Computed values

Formula & Symmetry & Method & Result \\
\hline
langbeinite-type Cs$_{2}$Ni$_{2}$Mo$_{3}$O$_{12}$ & - & r2SCAN+U & band gap pressure coefficient -36.0 meV/GPa; calculated slope of E$_{g}$ versus the natural logarithm of volume 1.80 eV; calculated logarithmic volume derivative of the minimum direct bandgap 1.67 eV; d(log moment)/d(log volume) -0.01; inverse volume compressibility 50.0 GPa \\
Ba$_{2}$CaO$_{3}$ & #164 & DFT-r2SCAN & band gap pressure coefficient -30.5 meV/GPa; calculated slope of E$_{g}$ versus the natural logarithm of volume 2.55 eV; calculated logarithmic volume derivative of the minimum direct bandgap 2.23 eV; inverse volume compressibility 83.7 GPa \\